DFT results

formula  space group  functional  result
ZnCd3Te4  P-43m  MACE-MPA-0 (machine-learned potential)  G_VRH 13.21 GPa; VRH Young's modulus 35.33 GPa; C11 46.00 GPa; C12 31.18 GPa; C44 19.45 GPa; Poisson's ratio (Voigt–Reuss–Hill average) 0.337
GeCO₄  Cc  SevenNet-l3i5 (machine-learned potential)  G_VRH 33.90 GPa; VRH Young's modulus 81.15 GPa; Poisson's ratio (Voigt–Reuss–Hill average) 0.197; isotropic aggregate VP 5.018 km/s; transverse sound velocity vt of the polycrystalline aggregate 3.082 km/s; Debye temperature ΘD from the average sound velocity 448.3 K